Calculated properties

formula, space group, case, method, remark, result
bare Mo(110), -, "reaction Mo(NtBu)2(NMe2)2 → Mo(NtBu)2(NMe2)* + NMe2* (Mo(NtBu)2(NMe2)2 = bis(tert-butylimido)bis(dimethylamido)molybdenum) at a full inhibitor layer of acetic acid (bound by AcOH → C2H3O* + O* + ½ H2; 3.9 per nm²), 1.54 nm² cell", r²SCAN+rVV10, not checked against measurements, energy change of reaction from isolated reactants to adsorbed products 0.64 eV
the reaction SiH2Cl2* → SiHCl2* + H* on Si-terminated TiSi(210) (axes b < c < a), -, -, RPBE//rev-vdW-DF2, it probably has a faster way to split, activation barrier relative to the adsorbed reactant 0.02 eV; ETS − E(gas-phase reactant) -0.35 eV
C, Fd-3m, "recoiling C atom, bonded to 4 C, 184-atom cell at 0 K, kicked along [-1 0.19 0], 47° from pointing at a bonded neighbour, on a line that passes 0.7 Å from the C atom 3.5 Å ahead", r²SCAN molecular dynamics, -, max. PKA displacement (E_PKA = 11.9 eV) 0.85 Å; max. PKA displacement (E_PKA = 17.2 eV) 1.16 Å; max. PKA displacement (E_PKA = 20.6 eV) 1.48 Å; max. PKA displacement (E_PKA = 24.8 eV) 1.78 Å; max. PKA displacement (E_PKA = 29.7 eV) 1.98 Å; max. PKA displacement (E_PKA = 32.6 eV) 2.10 Å
monoclinic ZrO2 (P21/c) alloyed with Ti at 18.8% of the metal sites, -, "stress-free, one quasi-random Zr26Ti6O64 cell", HSE06 on r²SCAN+rVV10 geometries, not checked against measurements, computed band gap Eg (counting any defect levels) 4.56 eV
monoclinic HfO2, P21/c, "interstitial H next to interstitial N, net spin 1 μB at charge +1 and 0 μB at charge 0, in a metastable form at charge 0", HISS, one charge is never the lowest (negative U); such values missed their lab check, vertical emission energy for radiative capture of an electron by the defect in charge state +1 2.26 eV; vertical absorption energy for exciting an electron from the defect at charge 0 to the conduction band 5.42 eV
gas-phase dissociative ionization e⁻ + ZnCl(acac) → Zn(acac)⁺ + Cl + 2 e⁻, -, acac: acetylacetonato, r²SCAN-D4//ωB97X-D3(BJ), not checked against measurements, thermodynamic threshold energy at 0 K 11.48 eV
CH3CHNCH3 on Al/Sc-terminated Al3Sc(111), -, -, rev-vdW-DF2, this method missed its lab check, "adsorption energy, with more negative values meaning stronger binding -1.78 eV; ΔEf (vs. CH4(g), NH3(g), H2(g)) 1.68 eV"
gas-phase dissociative electron attachment e⁻ + InMe(NH2)2 → In(NH2)2 + CH3⁻, -, -, PBE0-D3(BJ)//ωB97X-D3(BJ), not checked against measurements, thermodynamic threshold energy at 0 K 2.69 eV